DFT results

Q: What does PET-OMat-S (machine-learned potential) give for tetragonal ordered Sn<sub>0.375</sub>Ge<sub>0.625</sub> [I-42m, tetragonal] (remark: doubtful: the cell and its end members may not have kept one structure)?
A: The mixing energy relative to Sn and Ge in the I41/amd structure is 15.60 meV per atom.